Calculated properties

Sn$_{2}$Fe$_{5}$HfGe$_{2}$ (space group No. 8)
functional: PBE
density of states within about 0.2 eV of the Fermi energy: 0.679 states/eV per atom
spin polarization ratio near the Fermi energy: -25.91 %
largest local magnetic moment (spin contribution): 2.451 μB

CrAl5 (space group P6322), +1.5% biaxial strain in the (0001) plane
functional: PBE
lattice parameter a: 4.901 Å
cell parameter along the c axis: 8.701 Å
mass per unit volume: 3.429 g cm⁻³
⟨d$_{NN}$⟩: 2.714 Å
shortest Cr–neighbor distance in the first coordination shell: 2.707 Å
distance from Cr to its farthest first-shell neighbor: 2.830 Å